Simulation summary

TaV₂Pd₂ (space group Fmmm) | r²SCAN+SOC | DOS near EF (about ±0.4 eV) 0.916 states/eV per atom | formation energy referenced to the I4/mmm phases of Ta₃Pd₂ and V₃Pd₂ 62.54 meV atom⁻¹